Simulation summary

Crystal & Space group & Functional & Result \\
\hline
CaAg$_2$MnBr$_6$ & R$\bar{3}$ & r²SCAN+U+rVV10 & quadrupole coupling size (Br) 59.0 MHz; highest NQR line (Br) 33.9 MHz \\
Ni$_8$Ga$_2$Sb & C2/m & r2SCAN & quadrupole coupling size (Sb) 83.5 MHz; highest NQR line (Sb) 25.0 MHz \\
ScMnRu & Imma & r2SCAN & quadrupole coupling size (Mn) 42.8 MHz; highest NQR line (Mn) 12.2 MHz; field gradient Vzz (Ru) -4.05 ×10²¹ V/m²; field gradient's asymmetry (Ru) 0.43; quadrupole coupling size (Ru) 45.0 MHz; highest NQR line (Ru) 13.1 MHz \\
La2Cu4InAl3 & P-4m2 & r2SCAN & quadrupole coupling size (In) 94.9 MHz; highest NQR line (In) 15.8 MHz \\
GdCu2Ge2 & I4/mmm & r2SCAN & quadrupole coupling size (Cu) 5.41 MHz; highest NQR line (Cu) 2.71 MHz; field gradient Vzz (Ge) 6.15 ×10²¹ V/m²; field gradient's asymmetry (Ge) 0.02; quadrupole coupling size (Ge) 29.1 MHz; highest NQR line (Ge) 4.86 MHz \\
Pt$_6$Cu$_2$Al & P4$_2$/mnm & r2SCAN & quadrupole coupling size (Al) 3.90 MHz; highest NQR line (Al) 1.04 MHz \\
Rb2CrBr2Cl2 & Cmce & r²SCAN+U+rVV10 & quadrupole coupling size (Cr) 18.4 MHz; highest NQR line (Cr) 9.28 MHz; field gradient Vzz (Br) 15.2 ×10²¹ V/m²; field gradient's asymmetry (Br) 0.13; quadrupole coupling size (Br) 114 MHz; highest NQR line (Br) 57.0 MHz \\
Li$_2$BaCd$_2$Ge$_2$ & R$\bar{3}$m & r2SCAN & quadrupole coupling size (Ba) 5.54 MHz; highest NQR line (Ba) 2.77 MHz; field gradient Vzz (Cd) 15.5 ×10²¹ V/m²; field gradient's asymmetry (Cd) 0.00; field gradient Vzz (Ge) -3.51 ×10²¹ V/m²; field gradient's asymmetry (Ge) 0.00 \\
Sc2Pt9Bi & P4/mmm & r2SCAN & quadrupole coupling size (Bi) 140 MHz; highest NQR line (Bi) 23.4 MHz \\
LaPdSb & P6$_3$/mmc & r²SCAN+rVV10 & quadrupole coupling size (Sb) 128 MHz; highest NQR line (Sb) 38.3 MHz \\
CaRu2Zn2C & P4/mmm & r2SCAN & quadrupole coupling size (Ru) 128 MHz; highest NQR line (Ru) 38.2 MHz; field gradient Vzz (Zn) -5.01 ×10²¹ V/m²; field gradient's asymmetry (Zn) 0.00; quadrupole coupling size (Zn) 14.8 MHz; highest NQR line (Zn) 4.43 MHz \\
CsLiSnTe$_2$ & C2/m & r²SCAN+rVV10 & quadrupole coupling size (Li) 0.030 MHz; highest NQR line (Li) 0.016 MHz; field gradient Vzz (Sn) -15.8 ×10²¹ V/m²; field gradient's asymmetry (Sn) 0.06 \\
CaPd$_2$Ag$_{10}$ & Fmmm & r2SCAN & quadrupole coupling size (Pd) 78.0 MHz; highest NQR line (Pd) 21.5 MHz \\
LaHBr$_2$ & P6$_3$/mmc & r²SCAN+rVV10 & quadrupole coupling size (H) 0.027 MHz; highest NQR line (H) 0.020 MHz; field gradient Vzz (Br) 1.90 ×10²¹ V/m²; field gradient's asymmetry (Br) 0.00; quadrupole coupling size (Br) 14.2 MHz; highest NQR line (Br) 7.08 MHz \\
Pt$_7$InBi$_2$P$_2$ & I4/mmm & r2SCAN & quadrupole coupling size (Bi) 222 MHz; highest NQR line (Bi) 37.1 MHz; field gradient Vzz (P) -3.03 ×10²¹ V/m²; field gradient's asymmetry (P) 0.00 \\
MgTaF$_6$ & P$\bar{1}$ & r2SCAN & quadrupole coupling size (Ta) 1066 MHz; highest NQR line (Ta) 227 MHz \\
Sc6As2Te3S & C2/m & r2SCAN & quadrupole coupling size (S) 1.78 MHz; highest NQR line (S) 0.917 MHz \\
La$_2$Ru$_2$Cu & Immm & r2SCAN & quadrupole coupling size (Ru) 72.1 MHz; highest NQR line (Ru) 19.1 MHz; field gradient Vzz (Cu) 5.47 ×10²¹ V/m²; field gradient's asymmetry (Cu) 0.58; quadrupole coupling size (Cu) 29.1 MHz; highest NQR line (Cu) 15.3 MHz \\
HoPdGa$_2$ & Cmcm & r2SCAN & quadrupole coupling size (Ga) 15.7 MHz; highest NQR line (Ga) 7.94 MHz \\
SrCaMn(PO$_4$)$_2$ & P$\bar{1}$ & r²SCAN+U & quadrupole coupling size (Ca) 2.10 MHz; highest NQR line (Ca) 0.410 MHz; field gradient Vzz (Mn) -5.12 ×10²¹ V/m²; field gradient's asymmetry (Mn) 0.73; quadrupole coupling size (Mn) 40.8 MHz; highest NQR line (Mn) 11.3 MHz \\
Sr$_2$ScPt$_4$Ge$_3$ & P$\bar{4}$m2 & r2SCAN & quadrupole coupling size (Sc) 12.3 MHz; highest NQR line (Sc) 2.64 MHz \\
Ba$_2$CaWO$_6$ & R$\bar{3}$ & r2SCAN & quadrupole coupling size (Ca) 0.309 MHz; highest NQR line (Ca) 0.066 MHz; field gradient Vzz (W) 0.67 ×10²¹ V/m²; field gradient's asymmetry (W) 0.00; field gradient Vzz (O) -0.26 ×10²¹ V/m²; field gradient's asymmetry (O) 0.81 \\
SrCrF$_5$ & C2/c & r²SCAN+U & quadrupole coupling size (Cr) 22.8 MHz; highest NQR line (Cr) 12.8 MHz \\
Cu$_3$GaGe & Pmmn & r2SCAN & quadrupole coupling size (Ge) 44.3 MHz; highest NQR line (Ge) 7.33 MHz \\